Computed values

## Na2PtBr5 in Cmcm
r2SCAN+rVV10 results
R at λ = 450 nm: 17 %
R at λ = 550 nm: 31 %
R at λ = 633 nm: 36 %
R at λ = 650 nm: 37 %